DFT results

r²SCAN+U+rVV10 predicts that VMgTlCl₆ (C2/c, no. 15) has a site moments (V) of 1.75 μB.

DFT-r2SCAN predicts that SnInNi (F-43m, no. 216) has a states at the Fermi level of 0.34 per eV per atom.

DFT-r2SCAN gives SnPdSrSi₂ (I4mm, no. 107) an interband ε2 (0.5 eV) of 46, an interband ε2 (0.75 eV) of 27, an interband ε2 (1 eV) of 36, an interband ε2 (1.25 eV) of 16, an interband ε2 (1.5 eV) of 13 and an interband ε2 (2 eV) of 15.

r²SCAN+U+rVV10 shifted to the HSE06 gap predicts that CrH₂P₃O₁₀·2H₂O (P2/c, no. 13) has a refractive index at long wavelengths of 1.58, an electronic permittivity of 2.49, a refractive index at 589 nm of 1.59, a birefringence at long wavelengths of 0.047, a birefringence at 589 nm of 0.049 and a Abbe number of 67.